First-principles data

Substitutional Si on the C site in hexagonal MoC [No. 187] (Δμi ≤ 0 and vacancy E_f ≥ 0 as the only bounds on the rich limits, no limits from other compounds) was studied in PBEsol on r2SCAN geometries (remark: not checked against measurements), where its Si impurity formation energy in the Mo-rich limit, referenced to bulk Si equals 2.28 eV and its Si impurity formation energy in the C-rich limit, referenced to bulk Si equals 2.73 eV.
Within RPBE//rev-vdW-DF2, CH3CH(CH3)OH(ads) on Mo(110) with an initial acetylacetonate coverage of 2.3 per nm² (1.75 nm² cell, acac: acetylacetonate) (remark: the same calculation in rev-vdW-DF2 missed its lab check on clean surfaces; the layer has a lower arrangement that the search missed) is found to have a ΔE_ads (negative for stable adsorption) of 0.83 eV.
the gas-phase abstraction Sc(MeCp)3 + OH → Sc(cyclo[C(CH2)CHCHCHCH])(MeCp)2 + H2O was studied in transition-state theory with Eckart tunneling on ωB97M-V//ωB97X-D3(BJ) (remark: not checked against measurements; in ωB97M-V at 300 °C it's limited by collisions, so only an upper bound; overstated, as the saddle lies below the reactants), where its log10 k at 100 °C (high-pressure limit, k in cm³ molecule⁻¹ s⁻¹) equals -9.3, its log10 k at 200 °C (high-pressure limit, k in cm³ molecule⁻¹ s⁻¹) equals -9.2, its log10 k at 300 °C (high-pressure limit, k in cm³ molecule⁻¹ s⁻¹) equals -9.2 and its log10 k at 400 °C (high-pressure limit, k in cm³ molecule⁻¹ s⁻¹) equals -9.1.
Fe_6 cluster on monolayer MoTe2 (lowest-energy flat-lying configuration) was studied in r2SCAN+rVV10 (remark: the flat form isn't level), where its shortest Fe-Fe distance in the cluster equals 2.32 Å, its minimum distance to surface Te atoms equals 2.53 Å, its Q_Bader of the cluster equals 0.98 e, its net spin magnetization of the cluster by Hirshfeld partitioning equals 18.7 Bohr magnetons and its metal–support adhesion energy of the whole cluster, with the free cluster held in its adsorbed shape (positive if bound) equals 4.52 eV.
An O atom (neighbours Ga at 1.87 Å (which has 6 O), In at 2.08 Å (6 O), In at 2.12 Å (5 O); 3.84 Å from the defect) at an O vacancy (charge +2; the missing O was bonded to 2 In and 2 Zn; nearest metals In at 1.8 Å, Zn at 2.0 Å, Zn at 2.3 Å, In at 3.0 Å and Ga at 3.3 Å) in In-Ga-Zn oxide (amorphous, 2:3:1 metal atomic ratio) (convolved with a 1 eV broadening function, energies calibrated on the observed peak of ZnO) was studied in r2SCAN with half a core hole (remark: such values missed their lab check; a learned potential made the glass), where its O K-edge absorption onset at a cross section of 0.25 Mb equals 531.58 eV, its O K-edge XAS centroid (528–548 eV) equals 539.01 eV, its O K-edge XAS peak position (1st of 5 peaks) equals 533.1 eV, its O K-edge absorption peak energy (2nd of 5 peaks) equals 534.7 eV, its energy of the 3rd of 5 peaks in the O K-edge XAS spectrum equals 537.3 eV and its oxygen K-edge absorption peak energy (4th of 5 peaks) equals 540.3 eV.
The O self-interstitial neighboring substitutional Si on the Hf site in orthorhombic HfO2 [No. 29] (charge +1, C1 symmetry, atom: the defect's O, with 1 O, 1 Si and 1 Hf as neighbours) was studied in r2SCAN, where its maximum eigenvalue of the atom's 3×3 on-site Hessian block (all other atoms frozen) equals 39.7 eV/Å², its on-site force constant along the intermediate principal axis (all other atoms fixed) equals 12.7 eV/Å² and its minimum principal value of the onsite force-constant tensor Φii (all other atoms clamped) equals 6.32 eV/Å².
Mo diffusion by exchange with a vacancy in hexagonal Pd2Si [No. 189] (on the Pd sublattice, in a pair with one Pd vacancy) was studied in PBEsol on r2SCAN geometries (remark: not checked against measurements; activation energies built on it missed their lab check), where its migration energy along [001] equals 1.60 eV, its Em (3D), upper bound equals 1.81 eV and its E_saddle,max (solute hops) − E_min (solute–vacancy pair) equals 1.58 eV.
Within rev-vdW-DF2, the reaction AlH(dmap)* → Al(dmap)* + H* on Al/Cu-terminated θ-CuAl2(101) (dmap: 1-dimethylamino-2-propoxide) (remark: this method missed its lab check) is found to have a barrier height from the adsorbed reactant to the transition state of 0.40 eV.
Within r2SCAN, Ga migration by the vacancy mechanism in HfN [Fm-3m] (on N's site, paired with a vacancy of N) is found to have a Bader charge of Ga in the lowest-energy configuration of -1.74 e, a local magnetic moment on Ga in the most stable configuration of 0 Bohr magnetons, a relaxation volume in the lowest-energy state of 13.7 Å^3 and a nearest gallium-hafnium separation in the lowest-energy state of 2.42 Å.
a 2-atom W cluster adsorbed on Cl-passivated Si(100)-2×1, one Cl bonded to every dimer atom (most stable structure found, including reactions with the surface) was studied in rev-vdW-DF2 (remark: the same calculation in r2SCAN+rVV10 missed its lab check; an atom lies within the surface; includes the cost of raising sunken adatoms to the surface; it reacts with the surface, and a lower structure may well be missing), where its Eb = [n E_adatom/slab − E_cluster/slab − (n − 1) E_slab]/n equals 0.94 eV.
A C atom (in C5HF6O2; bonded to H and 2 C, and to 2 Ta of the surface) of reacted hexafluoroacetylacetone (enol) (split into C5HF6O2 (on Ta) and H (on Ta)) on bare θ-TaN(0001), ending in Ta (at a coverage of 1.12/nm²) was studied in RPBE ΔSCF on r2SCAN+rVV10 geometries (remark: its lab check passed, but had no case like this; the surface is metastable, as it has a lower form; other products may be lower), where its C 1s core-level binding energy (CLBE, Fermi-level reference, aligned to one measured peak) equals 284.70 eV.
one Br atom on free-standing monolayer h-BN with a four-atom hole (one B and its three neighbours) (where it lands) was studied in rev-vdW-DF2 on r2SCAN+rVV10 geometries, where its total spin magnetic moment equals 1 Bohr magnetons.
Within PBEsol ΔSCF on r2SCAN+rVV10 geometries, a surface O atom (bonded to H and Si, and to Al of the adsorbate; 0.5 Å below the adsorbate-free surface's top heavy atom) beside the adsorbed product of the step O-H* + O-AlBr2* → (O)2AlBr* + HBr (earlier: AlBr3 monomer binds at O-H and loses Br as HBr) on am-SiO2 with a surface OH concentration of 4.1 per nm² (at a coverage of 0.69/nm²) (remark: its lab check passed, but had no case like this; one small patch, and a learned potential made the glass; the surface is metastable, as it has a lower form; the product may have lower forms) is found to have an O 1s core-level binding energy (CLBE, from the surface's pre-adsorption vacuum level, aligned to one measured peak) of 540.18 eV and a ΔEB(O 1s) relative to the substrate line of 2.02 eV.
Within ωB97M-V//ωB97X-D3(BJ), gaseous V(NtBu)Cl3 (name: (tert-butylimido)trichlorovanadium) is found to have a ΔE_relax (anion, neutral geometry → anion geometry) of -0.58 eV.
a near-interface Ge vacancy in HfO2/Ge(001) (site coordinated to 4 Ge in the Ge layer, 7.5 Å below its upper (001) interface with HfO2 (interface 1)) was studied in HSE06 (remark: one site in one model; one charge is only metastable; includes a wider rearrangement of the stack; a nearby site is lower; a lower state of another sort isn't counted; this method missed its lab check; includes rebonding), where its vertical trap level ET − EV(Ge) for charge +1 → 0 equals -0.12 eV, its Franck-Condon shift in the final state of the +1 → 0 charge transition equals 0.23 eV, its vertical trap level ET − EV(Ge) for charge 0 → +1 equals -0.51 eV, its Franck-Condon shift in the final state of the 0 → +1 charge transition equals 0.15 eV and its ΔQ between the relaxed geometries of charge states +1 and 0 equals 4.2 amu^½ Å.
Within PBEsol on HSE06 geometries, the Al vacancy neighboring substitutional Y on the Al site in wurtzite AlN (charge -1, spin 1, about Cs symmetry, nucleus: Al with 4 N at 1.87 to 1.89 Å, 1.88 Å from the atom with the most spin, mean of 2 alike) (remark: the sign means little, as η is near 1) is found to have a ²⁷Al nuclear quadrupole coupling constant (NQCC) of 2.78 MHz.
An O atom (bonded to 2 In and 1 Ga; 3.08 Å from the defect) at an O vacancy holding two H (charge 0; as two H on metals; the missing O was bonded to 2 In and 2 Ga; nearest metals Ga at 2.2 Å, Ga at 2.2 Å, In at 2.3 Å, In at 2.8 Å and In at 3.4 Å) in amorphous InGaO_x (In/Ga = 1/1) was studied in HSE06 on r2SCAN geometries (remark: such values missed their lab check; a learned potential made the glass), where its oxygen-17 quadrupolar coupling C_Q equals 6.13 MHz.
Within DD-RSH-CAM, substitutional Nb on the Dy site in C-type Dy2O3 (site 8a, first coordination shell 6 × O, average site–O distance 2.28 Å) is found to have an emission FWHM at room temperature for hole capture in charge state +1 of 0.73 eV.
gaseous Ti(NMe2)3(SMe) (name: tris(dimethylamido)(methanethiolato)titanium) was studied in binary-encounter-Bethe (BEB) theory on Hartree-Fock orbitals with an ωB97M-V threshold (remark: not checked against measurements), where its total ionization cross section at an incident electron energy of 50 eV equals 31.2 Å², its total ionization cross section at an incident electron energy of 70 eV equals 33.1 Å², its total ionization cross section at an incident electron energy of 100 eV equals 32.2 Å², its total ionization cross section at an incident electron energy of 200 eV equals 25.6 Å², its total ionization cross section at an incident electron energy of 500 eV equals 15.0 Å² and its total ionization cross section at an incident electron energy of 1000 eV equals 9.09 Å².
the gas-phase reaction Ru(C2Me2)(CO)4 → Ru(CO)4 + butyne (C2Me2: 2-butyne, butyne: 2-butyne) was studied in a collision-limit estimate on PBE0-D3(BJ) (remark: not checked against measurements), where its log10 k∞ (s⁻¹), upper bound, 200 °C equals 7.1 and its log10 k∞ (s⁻¹), upper bound, 300 °C equals 9.2.
The reaction B-N + CH3OH → B-OCH3 + H-N of one molecule with one B-N bond in SiBCN (amorphous, 8 at% H, model formula Si28B24N54C8H10) (scission of a representative 1.43 Å B–N bond, attacked B attached to 2 N and 1 C, leaving-group N to 2 B and 1 Si at 107° and 120° relative to the scissile bond) was studied in r2SCAN+rVV10 (remark: this method missed its lab check on reaction energies; the glass is a bond-switching model; other bonds change too; this glass's gap and easiest reactions may be those of defects; the attacked bond doesn't fully break), where its energy of reaction from the separated gas molecule and glass, negative when energetically favored equals -0.33 eV.
Within LAK on r2SCAN geometries, an O atom (bonded to 3 Ga; 2.46 Å from the defect) at an O vacancy (charge 0; the missing O was bonded to 1 Ga and 2 Zn; nearest metals Ga at 1.5 Å, Zn at 1.6 Å, Zn at 2.5 Å, Ga at 3.2 Å and Ga at 3.5 Å) in amorphous Ga-Zn oxide (Ga:Zn = 5:1) (remark: such values missed their lab check; a learned potential made the glass) is found to have an oxygen-17 quadrupolar coupling C_Q of 5.44 MHz.
Within binary-encounter-Bethe (BEB) theory on G0W0 levels//ωB97X-D3(BJ), gaseous BBrI2 (name: bromodiiodoborane) (remark: not checked against measurements) is found to have a total ionization cross section at an incident electron energy of 70 eV of 16.7 Å², a total ionization cross section at an incident electron energy of 100 eV of 15.3 Å², a total ionization cross section at an incident electron energy of 200 eV of 11.1 Å², a total ionization cross section at an incident electron energy of 500 eV of 6.10 Å² and a total ionization cross section at an incident electron energy of 1000 eV of 3.59 Å².
substitutional Cu on the Si site at the Σ3 (111)[1-10] symmetric tilt grain boundary in NiSi2 (fluorite structure) (most open Si substitutional site, solute coverage 1/0.88 nm⁻²) was studied in r2SCAN (remark: not checked against measurements), where its segregation energy relative to a substitutional site in bulk NiSi2 (negative = favorable segregation) equals 1.98 eV.
Within r2SCAN+rVV10 on rev-vdW-DF2 geometries, an ordered monolayer of the carboxylic acid C9H18O2 (R-COOH → RCOO* + ½ H2, R = octyl) on clean RuAl(110) (5.32 molecules/nm², 2 per cell) (remark: not checked against measurements; r2SCAN+rVV10's magnetism here may be an artefact) is found to have a monolayer formation energy per molecule from the uncoated substrate and the vapor (negative values favorable) of -2.06 eV and a substrate work function before coating of 4.81 eV.
Within rev-vdW-DF2, the elementary step HI* + Cl* ⟶ HCl* + I* on Cl-precovered Ru(0001) at 5.9 Cl per nm² (supercell area of 1.02 nm²) (remark: this method missed its lab check on clean surfaces' barriers; the barrier may be too low, as DFT didn't follow the whole path; DFT didn't follow the whole path) is found to have a ΔE‡ from the separately adsorbed reactants of 0.62 eV and a reverse barrier referenced to the products adsorbed separately of 1.14 eV.
Within r2SCAN on HSE06 geometries, Rh at an interstitial site in sapphire (Al2O3) (charge +1, spin 1, about S6 symmetry, nucleus: Al with 6 O at 1.83 to 1.98 Å, 3.7 Å from the atom with the most spin, mean of 6 alike) (remark: the isotropic part lacks core polarization) is found to have a ²⁷Al Fermi contact coupling A_iso of 3.42 MHz and a ²⁷Al anisotropic hyperfine constant b (A∥ = a + 2b) of 0.56 MHz.
An O atom (bonded to 1 In and 2 Ga; to 2 In and 2 Ga without the defect; 3.63 Å from the defect) at an O vacancy (charge 0; the missing O was bonded to 4 In; nearest metals In at 1.8 Å, In at 1.9 Å, In at 2.3 Å, In at 2.8 Å and Zn at 3.8 Å) in In-Ga-Zn oxide (amorphous, 3:1:1 metal atomic ratio) was studied in LAK on r2SCAN geometries (remark: such values missed their lab check; a learned potential made the glass; the structure isn't a minimum in HSE06; includes a lasting rearrangement of the glass; the sign means little, as η is near 1), where its oxygen-17 quadrupolar coupling C_Q equals -3.54 MHz.
interstitial H near the interface of SiO2 on Si0.75Ge0.25(001) strained to Si (0.9 Å into the amorphous SiO2 from interface 2, bonded to 1 O at charge +1, bonded to 1 Si at charge -1) was studied in r2SCAN (remark: one site in one model; its rebonding leaves an atom further out short of a bond; a lower state of another sort isn't counted; the same calculation in HSE06 missed its lab check), where its effective Hubbard correlation energy U of the defect at charge 0 equals 0.27 eV.
An O atom (neighbours Ga at 1.91 Å (which has 4 O), In at 2.20 Å (5 O), In at 2.30 Å (6 O), In at 2.50 Å (6 O); 2.46 Å from the defect) at an O vacancy holding one H (charge +1; as H on metal; the missing O was bonded to 2 In and 1 Ga; nearest metals In at 2.0 Å, Ga at 2.0 Å, In at 2.1 Å, Ga at 3.2 Å and Zn at 3.6 Å) in In-Ga-Zn oxide (amorphous, 2:1:2 metal atomic ratio) was studied in LAK on r2SCAN geometries (remark: such values missed their lab check; a learned potential made the glass; includes a lasting rearrangement of the glass), where its oxygen-17 quadrupolar coupling C_Q equals -2.36 MHz and its ηQ equals 0.36.
Within one-shot HSE06 on r2SCAN+rVV10 orbitals and geometries, a slab model of the orthorhombic Pca21 ZrO2 (010) surface (free-standing, 6 cation layers) (polar along c, bare 2×1 cell, Ge-doped (1 Ge for Zr per 54 Å² cell), dopants in the innermost layers) (remark: not checked against measurements) is found to have a solution energy (rutile GeO2 consumed, monoclinic ZrO2 formed) of 0.337 eV per Ge.
Within LAK on r2SCAN geometries, an In atom (bonded to 5 O; to 6 O without the defect; 2.59 Å from the defect) at an O vacancy (charge 0; the missing O was bonded to 2 In, 1 Ga and 1 Zn; nearest metals Zn at 1.7 Å, Ga at 2.0 Å, In at 2.4 Å, In at 2.6 Å and Ga at 3.2 Å) in In-Ga-Zn oxide (amorphous, 4:1:1 metal atomic ratio) (remark: such values missed their lab check, which had only other elements; a learned potential made the glass; the sign means little, as η is near 1) is found to have a C_Q(¹¹⁵In) of 247 MHz.